Simulation summary

When the band of the bend of OH bonded to Hf (mixed with the torsion of OH bonded to Si; one mode per cell) at the reacting site before the step O-HfCl2(OH)* + H2O → O-HfCl(OH)2* + HCl (earlier: HfCl4 binds at O-H and loses Cl as HCl, then H2O replaces the grafted group's Cl with OH, releasing HCl) on hydroxylated (101) face of α-cristobalite SiO2 with 4.9 OH nm⁻² present as single silanols (1.6 nm² cell) is calculated with r²SCAN+rVV10 (remark: not checked against measurements), the infrared intensity I⊥ (per cell, field perpendicular to the surface plane) is 21 km/mol.
We ran r2SCAN meta-GGA on Cd on Zr's site in monoclinic ZrO2 (P21/c) (net spin 2 μB at charge +2 and 1 μB at charge +1) (remark: the same atoms are lower as another defect; one charge would lose its carrier to a band; depends on the cell's size; the host also self-traps holes; such barriers missed their lab check, and real ones can be far lower) and found that its classical thermal barrier for hole capture from the 1D configuration-coordinate model, starting charge state +1 is 0.17 eV.
When an N vacancy near the interface of pseudomorphic Al0.5Ga0.5N on GaN(0001) (4.1 Å into the Al0.5Ga0.5N from interface 2, the N face, (000-1), of GaN against Al0.5Ga0.5N, at a site bonded to 2 Al + 2 Ga) is calculated with HSE06 hybrid DFT (remark: one site in one model), the net spin magnetic moment in charge state +1 is 0.00 μB and the shortest Ga-Ga distance across the vacancy in charge state +1 is 3.09 Å.
We ran r2SCAN meta-GGA on an O atom (bonded to 4 Zn; 3.91 Å from the defect) at interstitial H (charge -1; as H on metal; nearest metals Zn at 1.7 Å, Ga at 1.7 Å, Zn at 2.5 Å, Zn at 2.9 Å and Zn at 3.1 Å) in non-crystalline In–Ga–Zn oxide with [In]:[Ga]:[Zn] = 1:3:6 (remark: not checked against measurements; a learned potential made the glass; usually not the lowest form at this charge; without the cell's charged background, about 0.2 eV higher per unit of positive charge; with the core hole its sign may differ) and found that its O 1s XPS binding energy shift (initial-state approximation) referenced to the mean of all O sites in the defect-free film is -0.26 eV and its O 1s BE shift (initial state only, same atom, defective minus pristine) is 0.03 eV.
When the etch step (*Ge)2(*GeH)Ge(NH2) + HCl(g) → (*Ge)2GeCl(NH2) + *GeH2 (HCl breaking the Ge-Ge dimer bond) on Ge(100)-2×1 with the dangling bond of every dimer atom saturated by one H (1.28 nm² cell) is calculated with r²SCAN+rVV10, the length of the newly formed Ge–Cl bond in the product is 2.21 Å and the length of the newly formed Ge–H bond in the product is 1.52 Å.
When the reactant complex of the gas-phase ligand exchange TaHI4 + AlH3 → TaH2I3 + AlH2I (singlet) is calculated with PW6B95-D3(BJ)//ωB97X-D3(BJ) (remark: not checked against measurements), the enthalpy relative to the separated reactants at 298 K is -137.4 kJ mol⁻¹.
When O-vacancy defect near the interface of an amorphous Al2O3 film on amorphous SiO2 (4.7 Å into the amorphous SiO2 from interface 1, at a site bonded to 2 Si, Fermi level at the VBM of amorphous Al2O3, against O2 molecules) is calculated with HSE06 hybrid DFT (remark: one site in one model; its rebonding leaves an atom further out short of a bond; not checked against measurements), the defect formation energy E_f for q = +2 is 0.85 eV.
We ran r²SCAN on r²SCAN+rVV10 geometries on a surface Ta atom (bonded to H and 5 N; 0.6 Å below the adsorbate-free surface's top heavy atom; one of 3 alike) beside intact adsorbed Si2H6 on adsorbate-free cubic-phase TaN(100) with structural distortion (coverage 0.65 per nm²) (remark: the thin slab distorts; the surface is metastable, as it has a lower form; at best metastable, as a reacted form is lower) and found that its ground-state q_Bader(Ta) is 1.80 e, its final-state Bader charge of Ta, including the core-hole charge is 1.30 e and its highest minus lowest initial-state Ta 4f7/2 core-level shift (CLS) among like atoms is 0.08 eV.